DFT results

Within r2SCAN + spin-orbit coupling, Sr2Sb (space group I4/mmm, tetragonal) (remark: The undoped crystal's own electrons and holes change the coefficient by 10 μV/K or more up to 10²⁰ per cm³ at 300 K, up to 10²¹ at 600 K and up to 10²¹ at 900 K, and the second set's often at heavier doping and lower temperature too. Those values, of which some even have their sign reversed, hang on the overlap, and on giving electrons and holes the same relaxation time. r2SCAN can close a real gap. HSE06 gives these bands no gap) is found to have a undoped Seebeck coefficient with scattering by density of states (300 K) of 6 μV/K, a undoped Seebeck coefficient with scattering by density of states (600 K) of -11 μV/K and a undoped Seebeck coefficient with scattering by density of states (900 K) of -25 μV/K. MgGa2SiAs4 (space group I-42m) was studied in r2SCAN + spin-orbit coupling, where its undoped Seebeck coefficient with scattering by density of states (600 K) equals -892 μV/K and its undoped Seebeck coefficient with scattering by density of states (900 K) equals -620 μV/K.